First-principles data

Compound, Symmetry, Case, Functional, Remark, Result
Pb₄S₃O, -, 2D form, GGA-PBE, -, E_vac − E_VBM 3.85 eV
Hf8Zr4AlGa3, Fmm2, -, r2SCAN meta-GGA, -, calculated bandgap 0.00 eV
In3GaO6, R3, "Ce substituting for In (site 3 of 3), 16.7% Ce", GGA-PBE, -, lattice constant a 5.524 Å; c 14.68 Å; average of the 6 shortest interatomic distances from the doping site 2.341 Å; change in cell volume per atom 4.225 %
PdNiGe, "P4/nmm, no. 129", "(100) surface plane, 7.3 Å thin film", GGA-PBE, -, E_surf 1.44 J m-2
InGa₃TeSe₃, "P3m1, no. 156", "neutral selenium monovacancy (V_Se) (site 1 of 3), biaxially strained by -2.4% in the (0001) plane (ordered-cell indices), supercell of 32 atoms, chemical potentials of the pure elements", DFT-LDA, doubtful: it includes the strain energy of another functional's geometry, E_f 3.12 eV
TiRuIr2O8, Pmmm, "neutral Ir vacancy (site 1 of 2), 24-atom cell", GGA-PBE, -, mean outward NN displacement Δr around the defect 0.144 Å; maximum host-atom displacement 0.211 Å
GeBiSbSe₄, "R3m, no. 160", -, DFT-LDA, -, calculated bandgap 0.24 eV
SnSiSTe₃, -, 2D form, r2SCAN meta-GGA, doubtful, WF 5.05 eV
BaNi₂As₂, "C2/m, no. 12", "(001) surface plane, 3.9 Å thin film", GGA-PBEsol, -, N(E) within ~0.2 eV of EF 0.478 states/eV per atom
FeNi₃B₂, "Fmm2, no. 42", "(110) surface plane, 5.4 Å thin film", DFT-LDA, not the ground state, WF 4.82 eV
niobium carbide, "F4̄3m, no. 216", "(110) surface plane, 5.1 Å thin film", GGA-PBEsol, -, ⟨dNN⟩ 2.025 Å; vertical distance between the film's topmost and bottommost nuclei 3.545 Å; minimum nearest-neighbour distance 2.008 Å
GeSb₂Se₂Te₂, "R3m, no. 160", "2D form, 1 ML", AM05, doubtful, E_vac − E_VBM 5.64 eV